Calculated properties

Q: What does ωB97X-D3(BJ) give for gaseous RhF(CO)3⁺ (doublet, cation of: tricarbonylfluororhodium)?
A: The maximum C-Rh-F angle is 180 °.